[HISS] Zn replacing Al near the interface of an amorphous Al2O3 layer on amorphous In3GaZn2O8, layer: amorphous Al2O3, distance from interface 1: 1.3 Å, bonded atoms: 4 O (remark: one site in one model; includes a wider rearrangement of the stack; involves a charge at which the stack's own anions bond to each other; the same calculation in HSE06 missed its lab check): effective Hubbard correlation energy U of the defect at charge 0 = -0.79 eV
[PBEsol] perovskite cell of 8 BaTiO3 units with 1 of its barium atoms replaced by zinc, fully optimized at 0 GPa, space group P4mm, pseudocubic axes chosen so that a ≤ b ≤ c (remark: not checked against measurements; the cell is polar, so this may be a frozen ferroelectric's response; includes local shifts around the defects): point-charge polarization with formal ionic charges = 38.7 μC cm⁻²
[rev-vdW-DF2] C2H5(ads) → CH3(ads) + CH2(ads) on mixed-terminated (Co/Si) CoSi2(110) (remark: this method missed its lab check): transition-state energy relative to the adsorbed reactant = 1.42 eV
[HSE06] monoclinic HfO2 (P21/c), C on O's site next to a vacancy of O, on the O site with 4 Hf neighbours at a mean 2.20 Å and the O site with 3 Hf neighbours at a mean 2.08 Å, net spin 1 μB at charge -1 and 0 μB at charge -2, in a metastable form at charge -2: (-/2-) thermodynamic transition level above the valence band edge = 4.97 eV, (-/2-) thermodynamic transition level below the conduction band edge = 0.75 eV
[r2SCAN] an O vacancy near the interface of Al2O3 on GaN(0001), 1.1 Å into the amorphous Al2O3 from interface 2, the N face, (000-1), of GaN against Al2O3, total charge +2, reaction: among the atoms of H in the O vacancy + H on a nearby anion, a step that breaks N-H, Al-H, Al-O, Al-H and Al-O and forms N-Al, Al-H, Al-H and O-H (remark: one path at one site in one model; a more direct path may be much lower; only H's modes are counted; not checked against measurements): zero-point vibrational energy (ZPVE) correction to the forward barrier height, with H = -0.126 eV, ZPE correction to the forward barrier (D) = -0.089 eV, zero-point energy correction to the reverse barrier for hydrogen = -0.135 eV, zero-point energy correction to the reverse barrier for deuterium = -0.095 eV, ZPE(final state) − ZPE(initial state), H isotope = 0.009 eV, ZPE(final state) − ZPE(initial state), D isotope = 0.006 eV
[r2SCAN] gallium zinc oxide (amorphous, 1 Ga per 2 Zn), O atom (bonded to 1 Ga and 3 Zn; 3.74 Å from the defect) at interstitial H (charge -1; as a hydroxyl; nearest metals Zn at 2.2 Å, Zn at 2.4 Å, Zn at 2.5 Å, Zn at 2.6 Å and Zn at 2.7 Å) (remark: not checked against measurements; a learned potential made the glass; metals trap two of the electrons, and in HSE06 such forms are almost never as stable as charge +1; includes a lasting rearrangement of the glass; without the cell's charged background, about 0.2 eV higher per unit of positive charge; with the core hole its sign may differ): ΔEB(O 1s, initial state) with respect to the pristine-film O average = -0.01 eV, O 1s binding energy shift in the initial-state approximation, relative to the same atom without the defect = -0.32 eV
[r2SCAN with semicore states] amorphous In-Ga-Zn oxide (In:Ga:Zn = 1:4:1), O atom (bonded to 1 In, 1 Ga and 1 Zn at 1.88 to 2.04 Å), defect-free, quenched sample 8 (remark: such values missed their lab check; a learned potential made the glass): NQCC C_Q for ¹⁷O = 5.25 MHz
[r2SCAN+rVV10//rev-vdW-DF2] the reaction Al(CH2CHCH2)(CH3)* → Al(CH2CHCH2)* + CH3* on Al-terminated Ni2Al3(10-11) (remark: this method puts whole depositions too far uphill): ΔE_rxn (species adsorbed separately) = -0.11 eV
[DD-PBE0] Cl on O's site in amorphous In-Ga-Zn oxide (In:Ga:Zn = 1:3:6), at an O site originally bonded to Ga at 1.83 Å, Zn at 2.04 Å, In at 2.13 Å (remark: a learned potential made the glass; not checked against measurements; one site in one model): Fermi level, counted upwards from the conduction band minimum, at which the ion takes two electrons and parts into a neutral O vacancy and a distant ion (charge +1) = 0.18 eV
[r2SCAN] Si transport along the coincidence interface of Cu(111) with β-Si3N4(0001), periodic interface cell with 9:1 surface cells, 0° between the lattices, Si3N4 strain -0.3% × -0.3% (remark: this method missed its lab check; an idealized interface; may depend on the cell's width): Si interstitial(cy) migration barrier along [-101] = 1.78 eV, Si interstitial(cy) migration barrier along [1-21] = 1.78 eV
[r2SCAN+rVV10] amorphous SiBCN (hydrogen content 8 at.%, cell composition Si28B24N54C8H10), reaction B-C + CH3OH → B-OCH3 + H-C of one molecule with one B-C bond, at one 1.42 Å bond picked for a low product, with the attacked B bonded to 1 N and 1 C, and the leaving C to 1 B and 2 Si at angles of 117° and 125° to the bond, in the product (remark: the glass is a bond-switching model; the molecule splits at another bond first; the attacked bond doesn't fully break): Bader charge on the attacked B atom = 2.24 e, Bader charge of the leaving carbon = -2.04 e, q_Bader(O of the molecule) = -1.39 e, AIM charge on the hydrogen atom being transferred = 0.06 e
[harmonic transition-state theory on r2SCAN+rVV10//rev-vdW-DF2] F atom transfer from adsorbed Al(CH3)F2 to the Al-terminated NiAl(100) surface, leaving Al(CH3)F* (remark: the same calculation in rev-vdW-DF2 missed its lab check on barriers): decadic logarithm of the forward rate coefficient in s⁻¹ at 200 °C = 7.2, decadic logarithm of the forward rate coefficient in s⁻¹ at 300 °C = 8.2, decadic logarithm of the forward rate coefficient in s⁻¹ at 400 °C = 8.9, lg(k_rev/s⁻¹) at 300 °C, site-normalised, unit coverages = 9.1, reactive sticking coefficient at 300 °C (log10) = 0.0